DFT results

## Pb5Zr3Ti2O15 (space group No. 8), O-site N
r2SCAN, against HSE06's band edges results
classical carrier capture barrier ΔEb: 0.76 eV
acceptor PL peak energy: 1.77 eV